Computed values

At the DFT-r2SCAN level, a neutral missing Y atom (VY) in Rb₂KYF₆ in P2₁/c, monoclinic (40-atom cell) shows a M_tot per cell of 3 μ_B and a highest spin moment of any atom of 0.439 μ_B. At the DFT (LDA) level, a neutral missing Al atom (VAl) (site 3 of 3) in Ga₃Al₃P₄As₂ in Pm, monoclinic (24-atom cell) (remark: doubtful) shows a M_tot per cell of 0.099 μ_B and a highest spin moment of any atom of 0.022 μ_B. At the rVV10 level, a Cu substitutional on Cd (CuCd) in ordered Mg₀.₅Cd₀.₅I₂ in R3̄m, rhombohedral (1 in 4) shows a M_tot per cell of 1 μ_B and a highest spin moment of any atom of 0.322 μ_B. At the DD-RSH-CAM level, a Na substitutional on Ca (NaCa) (site 1 of 3) in SrCa₅O₆ in C2/m, monoclinic (1 in 15) (remark: doubtful) shows a M_tot per cell of 1 μ_B. According to DFT-HSE06, Sb substituting for Te (site 2 of 2) in Pb2SeTe in Imma (12.5% Sb) (remark: doubtful) has a M_tot per cell of 0.000 μ_B and a highest spin moment of any atom of 0.000 μ_B. At the DFT-r2SCAN level, a neutral missing O atom (Va_O) (site 3 of 4) in Al₂V₂O₇ in C2/c, monoclinic (44-atom cell) shows a M_tot per cell of 10 μ_B and a highest spin moment of any atom of 1.532 μ_B. At the DFT-PBEsol level, a neutral Li interstitial in SrBiO3 in R3 (30-atom cell) shows a M_tot per cell of 1 μ_B and a highest spin moment of any atom of 0.167 μ_B. According to DFT (LDA), a neutral N-on-Br antisite defect (NBr) in Ba₂CN₂BrI in Cm, monoclinic (28-atom cell) has a M_tot per cell of 2.001 μ_B. According to r2SCAN+rVV10, a Ni substitutional on Mg (NiMg) in MgCN₂ in R3̄m, rhombohedral (1 in 16) has a M_tot per cell of 2 μ_B and a highest spin moment of any atom of 1.600 μ_B. According to r2SCAN+D4, a Sb substitutional on Te (SbTe) (site 1 of 2) in Ag₂Ga₂STe₃ in C2, monoclinic (1 in 12) has a M_tot per cell of 1 μ_B and a highest spin moment of any atom of 0.256 μ_B. At the DFT-PBEsol level, a Cd substitutional on In (CdIn) (site 3 of 4) in In₂AlPSb₂ in P3m1, trigonal (1 in 16) (remark: doubtful) shows a M_tot per cell of 0.331 μ_B and a highest spin moment of any atom of 0.041 μ_B. At the WC level, a K substitutional on Nb (KNb) in ilmenite LiNbO₃ (1 in 8) shows a M_tot per cell of 2 μ_B and a highest spin moment of any atom of 0.388 μ_B. At the DFT-r2SCAN level, a N substitutional on O (NO) in Rb₂IrO₂F₄ in C2/m, monoclinic (1 in 8) shows a M_tot per cell of 3 μ_B and a highest spin moment of any atom of 0.357 μ_B. At the DFT-r2SCAN level, Sb substituting for Si in ZnSiO3 in Ibam (1 in 8) shows a M_tot per cell of 1 μ_B and a highest spin moment of any atom of 0.201 μ_B. According to r2SCAN0, a Gd substitutional on Ca (GdCa) in ilmenite-type CaSnO₃ (12.5% Gd) (remark: doubtful) has a M_tot per cell of 7 μ_B and a highest spin moment of any atom of 6.949 μ_B. At the DFT-r2SCAN level, O substituting for F in LiScF4 in I41/a (1 in 16) shows a M_tot per cell of 1 μ_B and a highest spin moment of any atom of 0.826 μ_B.